{"compound": "I8BrCl3", "space_group": "P1", "method": "HSE06+D3(BJ)", "energy of mixing from I2Br and I2Cl in the C2 structure [meV/atom]": 0.511}
{"compound": "I₈Br₃Cl", "space_group": "P1", "method": "optB86b-vdW", "remark": "doubtful: it includes the strain energy of another functional's geometry", "energy of mixing from I2Br and I2Cl in the C2 structure [meV/atom]": 0.663}